{"formula": "CsCl-type AuLi", "sg": "Pm-3m", "xc": "DFT (PBE)", "DOS near EF (about ±0.2 eV) [states/eV per atom]": 0.236, "mean Fermi velocity ⟨vF⟩ [10⁵ m/s]": 9.141}
{"formula": "In", "sg": "I4/mmm", "xc": "r2SCAN meta-GGA", "DOS near EF (about ±0.2 eV) [states/eV per atom]": 0.425, "mean Fermi velocity ⟨vF⟩ [10⁵ m/s]": 15.76}
{"formula": "Co2NiAg", "sg": "R3m", "xc": "vdW-DF-C09", "DOS near EF (about ±0.2 eV) [states/eV per atom]": 0.944, "mean Fermi velocity ⟨vF⟩ [10⁵ m/s]": 3.177, "DOS spin polarization near EF [%]": -63.96, "largest local magnetic moment (spin contribution) [μ_B]": 1.652}
{"formula": "IrRuCl6", "case": "sheet, +2% uniaxial strain along a shortest lattice vector", "xc": "DFT (PBE)", "DOS near EF (about ±0.2 eV) [states/eV per atom]": 0.893, "DOS spin polarization near EF [%]": -95.30, "largest local magnetic moment (spin contribution) [μ_B]": 0.690, "E_strain [meV per atom]": 0.998, "uniaxial membrane stress (negative in compression) [N/m]": 0.554}
{"formula": "Sb2O3", "sg": "P42/mcm", "xc": "revTPSS", "remark": "doubtful", "DOS near EF (about ±0.2 eV) [states/eV per atom]": 0.105}
{"formula": "Mn3HgSeSTe2", "sg": "P3m1", "xc": "DFT (PBEsol)", "remark": "doubtful", "DOS near EF (about ±0.2 eV) [states/eV per atom]": 0.312, "DOS spin polarization near EF [%]": -43.76}
{"formula": "Mn3Co4", "sg": "R-3m", "xc": "AM05", "DOS near EF (about ±0.2 eV) [states/eV per atom]": 1.546}
{"formula": "Au3Cu", "sg": "Pm-3m", "case": "+2% uniaxial strain along [001]", "xc": "DFT-LDA", "DOS near EF (about ±0.2 eV) [states/eV per atom]": 0.304, "mean Fermi velocity ⟨vF⟩ [10⁵ m/s]": 8.286, "E_strain [meV per atom]": 1.333, "uniaxial stress (+ tensile, − compressive) [GPa]": 1.513}
{"formula": "KSnH3", "sg": "Pm-3m", "xc": "LDA (VWN)", "remark": "doubtful", "DOS near EF (about ±0.2 eV) [states/eV per atom]": 0.132}
{"formula": "BiAs6", "sg": "C2/m", "xc": "WC", "DOS near EF (about ±0.2 eV) [states/eV per atom]": 0.470}
{"formula": "PbCo2GeO6", "sg": "P4mm", "case": "lattice parameters set to PbTi2GeO6 values", "xc": "rev-vdW-DF2", "DOS near EF (about ±0.2 eV) [states/eV per atom]": 0.698, "DOS spin polarization near EF [%]": -28.16, "largest local magnetic moment (spin contribution) [μ_B]": 2.114}
{"formula": "Ti2SiGe", "sg": "Pmmm", "case": "biaxial ε∥ = +0.5%, (001) plane", "xc": "DFT (PBEsol)", "DOS near EF (about ±0.2 eV) [states/eV per atom]": 0.618}
{"formula": "Ni2NBr", "sg": "P3m1", "case": "pressure: 20 GPa", "xc": "DFT (PBE)", "DOS near EF (about ±0.2 eV) [states/eV per atom]": 0.924}
{"formula": "VTaC2", "sg": "R-3m", "xc": "TPSS", "DOS near EF (about ±0.2 eV) [states/eV per atom]": 0.407, "mean Fermi velocity ⟨vF⟩ [10⁵ m/s]": 4.966}
{"formula": "MgAl2", "sg": "P-3m1", "case": "lattice parameters set to CdAl2 values", "xc": "DFT (PBE)", "remark": "doubtful", "DOS near EF (about ±0.2 eV) [states/eV per atom]": 0.358}
{"formula": "Ni2Ge", "sg": "P63/mmc", "case": "pressure: 3 GPa", "xc": "DFT (PBEsol)", "DOS near EF (about ±0.2 eV) [states/eV per atom]": 0.587}
{"formula": "InGaNSb", "sg": "R3m", "case": "biaxial ε∥ = +2%, (0001) plane", "xc": "DFT (PBEsol)", "DOS near EF (about ±0.2 eV) [states/eV per atom]": 0.183, "mean in-plane stress (negative in compression) [GPa]": 2.603}
{"formula": "MnNi2Zn", "sg": "Pmmm", "case": "sheared by +3% between the [010] and [100] axes", "xc": "DFT (PBEsol)", "DOS near EF (about ±0.2 eV) [states/eV per atom]": 0.418, "mean Fermi velocity ⟨vF⟩ [10⁵ m/s]": 4.699, "DOS spin polarization near EF [%]": 6.34, "largest local magnetic moment (spin contribution) [μ_B]": 3.556, "E_strain [meV per atom]": 4.287, "shear stress τ [GPa]": 3.930}
{"formula": "ZrTiSi2", "sg": "P21/m", "xc": "DFT (PBE)", "DOS near EF (about ±0.2 eV) [states/eV per atom]": 0.308}
{"formula": "Si2CGe", "sg": "P3m1", "case": "+3% biaxial strain in the (0001) plane, other dimensions held", "xc": "DFT (PBEsol)", "DOS near EF (about ±0.2 eV) [states/eV per atom]": 0.129, "mean in-plane stress (negative in compression) [GPa]": 6.546}
{"formula": "MoSnS4", "case": "free-standing 2D crystal, lattice parameters set to ZrSnS4 values", "xc": "DFT (PBEsol)", "remark": "doubtful", "DOS near EF (about ±0.2 eV) [states/eV per atom]": 0.386}
{"formula": "face-centered cubic Ta", "xc": "TPSS", "DOS near EF (about ±0.2 eV) [states/eV per atom]": 1.226, "mean Fermi velocity ⟨vF⟩ [10⁵ m/s]": 5.532}
{"formula": "NbMoCo2", "sg": "Cmmm", "xc": "DFT (PBE)", "DOS near EF (about ±0.2 eV) [states/eV per atom]": 0.929, "mean Fermi velocity ⟨vF⟩ [10⁵ m/s]": 4.105}
{"formula": "In2TeS", "sg": "P4/mmm", "xc": "r2SCAN meta-GGA", "DOS near EF (about ±0.2 eV) [states/eV per atom]": 0.335, "mean Fermi velocity ⟨vF⟩ [10⁵ m/s]": 9.475}